DFT results

LaCrAs2 (space group R-3m), (11-20) surface, 6.0 Å film | GAM | net moment: 0.8 μB/atom
CoNi$_5$(110) (space group P4/mmm), 3.5 Å thin film | DFT (PBEsol) | net moment: 0.9 μB/atom